Computed values

Q: What does r2SCAN meta-GGA give for Ti substituting for V in VTa4NbC6 (P3m1) (1 in 4)?
A: The electronic DOS in a window of about ±0.4 eV centered on the Fermi energy is 0.327 states/eV per atom.

Task: estimate the DFT (PBEsol) result for Cs2PdSe2 (Pbam, #55).
Answer: formation enthalpy -0.90 eV/atom